Computed values

* HfSnS4 (space group Cmmm): DFT (PBEsol) enthalpy of formation -0.9 eV/atom
* GdCuO2 (space group P63/mmc), -3% biaxial strain in the (0001) plane: TASK magnetization M 1.8 μB/atom
* TiNi4Au (space group F-43m): PET-OMat-S (machine-learned potential) polycrystalline longitudinal sound velocity 5.381 km s⁻¹, speed of sound (shear waves, polycrystal) 2.929 km s⁻¹, ΘD (elastic) 418.5 K
* D019 Ti3In: r2SCAN meta-GGA enthalpy of formation -0.2 eV/atom
* trimolybdenum phosphide (space group Pm-3n), on the lattice of V3P: r2SCAN meta-GGA dimensionless electron–phonon coupling λel-ph 0.568, electronic mean free path at T = 300 K 7.139 nm
* WTi4C5 (space group P-6m2): MACE-MPA-0 (machine-learned potential) incompressibility 274 GPa
* AlGa (space group R-3m): DFT (PBEsol) intrinsic resistivity at 300 K 5 μΩ·cm
* Rb2AgRhH6 (space group P-3m1), -1.5% biaxial strain in the (0001) plane: r2SCAN meta-GGA unit-cell parameter a 5.878 angstrom, unit-cell edge length c 5.307 angstrom, density 4.055 g cm⁻³, average nearest-neighbor distance ⟨dNN⟩ 1.984 angstrom, minimum first-shell distance around H 1.672 angstrom, maximum first-shell H–neighbour separation r_max 1.672 angstrom